First-principles data

MnCl2(10-14), top Mn atom (originally bonded to 5 Cl) carrying 1 C2H5 (the surface has 1 Cl fewer), 1.58 nm² cell / r²SCAN+rVV10 / Bader charge of the Mn atom: 1.37 e / total Bader charge of the ligands: -0.56 e / outward displacement of the Mn atom: -0.03 Å / length of the Mn atom's shortest bond to the surface: 2.43 Å / number of the Mn atom's remaining bonds to the surface: 3
Ge$_4$SeS$_3$ (P-1), Ag interstitial ($\mathrm{Ag_{i}}$), ordered alloy / r²SCAN+rVV10 / Bader charge of the Ag atom (defect charge +1): 0.26 e / Bader charge of the Ag atom (defect charge -1): 0.13 e